Calculated properties

Si4C3Ge (Amm2), neutral Ge-on-C antisite (site 2 of 2), 32-atom cell by DFT-PBEsol => electronic DOS in a window of about ±0.4 eV centered on the Fermi energy 0.138 states/eV per atom